## P42/mnm GeO2(100) on P63mc CdSe(10-10)
r2SCAN+rVV10 results
separation work: 0.325 J m⁻²
shortest film–substrate distance: 3.04 Å
interfacial dipole energy: 0.500 eV

## BeTe(110) covered by Ti$_{3}$SiC$_{2}$
r2SCAN meta-GGA results
interfacial energy σ: -0.277 J m⁻²

## monoclinic SrAl$_{4}$O$_{7}$(100)/InSe(0001) [P6$_{3}$/mmc]
r2SCAN+rVV10 with HSE06 band edges results
VBO (film − the substrate): -0.784 eV
CBO (film − the substrate): 3.69 eV

## hexagonal Nb$_{2}$AlC(0001) grown on hexagonal GaN(11$\bar{2}$0), lattice match 4
r2SCAN+rVV10 results
remark: this method failed a lab check: work of separation
separation work: 3.29 J m⁻²

## cubic Y$_{2}$C$_{3}$(100) grown on cubic CaSe(100)
r2SCAN+rVV10 results
shortest film–substrate distance: 2.54 Å
interfacial dipole energy: 0.266 eV

## hexagonal AlN(10$\bar{1}$0) grown on orthorhombic FeAs$_{2}$(010)
r2SCAN+rVV10 results
separation work: 1.56 J m⁻²
shortest film–substrate distance: 1.88 Å
interfacial dipole energy: -0.721 eV

## cubic TiN(100) contact to cubic Rb$_{2}$Te(111), lattice match 2
r2SCAN+rVV10 with HSE06 band edges results
remark: this method failed a lab check: a barrier's change between two metals on one substrate
n-type barrier height: 0.313 eV
p-type barrier height: 2.21 eV

## orthorhombic Y$_{3}$Ge$_{4}$(001) grown on cubic SrF$_{2}$(111)
r2SCAN+rVV10 results
remark: this method failed a lab check: work of separation
separation work: 0.753 J m⁻²

## orthorhombic Bi$_{2}$MoO$_{6}$(120)/orthorhombic Ca$_{2}$GeO$_{4}$(100)
r2SCAN+rVV10 with HSE06 band edges results
VBO (film − the substrate): 0.544 eV
CBO (film − the substrate): -1.86 eV

## monoclinic Sn$_{7}$In$_{15}$Mg$_{9}$BiN$_{32}$ [#8]
r2SCAN meta-GGA results
formation energy from the elements: -0.28 eV per atom

## Pm-3m BaSnO3(100) on P42/ncm AuBr(001), fit 2
r2SCAN+rVV10 with HSE06 band edges results
VBO (film − the substrate): 0.190 eV
CBO (film − the substrate): 0.271 eV

## orthorhombic NbTiB$_{2}$ [#38]
r2SCAN meta-GGA results
magnetization M: 0.00 μ_B/atom